Calculated properties

TASK gives In₃S₆Sc (R3) an electron band mass of 0.55 m_0.
PET-OMAD-S (machine-learned potential) predicts that Y4N2BrCl5 (Cm) has a heat of formation of -2.20 eV/atom.
r²SCAN predicts that Li2In (I4/mmm) (on the lattice of Mg2In) has a room-temperature resistivity of 14.8 uOhm cm.
GGA-PBEsol gives AlBe₄Ir (F4̄3m) an elastic modulus C44 of 169.5 GPa, a VRH Poisson's ratio of 0.147, a longitudinal wave velocity of the polycrystalline aggregate of 7.504 km/s, a transverse elastic wave velocity in the polycrystal of 4.825 km/s and a Debye temperature from elastic wave velocities of 748.1 K.
HSE predicts that InLuMgSc (F4̄3m) (on the lattice of MgLaScIn) has a computed energy gap of 0.00 eV.
LDA predicts that Cl₄CsK₂Tl (P2/m) has an atomic volume of 30.9 Å^3/atom.
HISS predicts that Hf₄SSe₅Te₂ (Pm) has a computed energy gap of 0.36 eV.
HSE gives Al₄In₃P₇ (R3m) a computed energy gap of 2.02 eV.